Computed values

Within r2SCAN molecular dynamics, one impact of a neutral 50 eV Ar atom on reconstructed bare β-Si3N4(0001) (polar angle 0°, aim offset 0.1 Å from the middle of the largest open gap between the top atoms, incoming line 0.24 Å from N (1.7 Å below top) and 1.54 Å from Si (1.9 Å below top), 0 K substrate) (remark: the slab is thin for this impact; one trajectory, not a mean) is found to have a max. Ar depth relative to the highest host atom (positive below, negative above) of 3.38 Å.